Crystal & Case & Functional & Remark & Result \\
\hline
gaseous SeBr(NH2)⁺ & doublet, cation of: amidobromoselenium & ωB97X-D3(BJ) & - & zero-point energy 0.715 eV; lowest harmonic wavenumber 174 cm-1; highest harmonic wavenumber 3668 cm-1 \\
gaseous Ir(hfac)(C2H4)2⁻ & doublet, anion of: bis(ethylene)(hexafluoroacetylacetonato)iridium & ωB97X-D3(BJ) & - & zero-point energy 4.788 eV \\
gaseous Re(NH2)⁻ & sextet, anion of: amidorhenium & ωB97X-D3(BJ) & a structure keeps a stray imaginary mode & zero-point energy 0.599 eV \\
gaseous BHF & name: fluorohydridoboron & ωB97X-D3(BJ) & - & zero-point energy 0.302 eV \\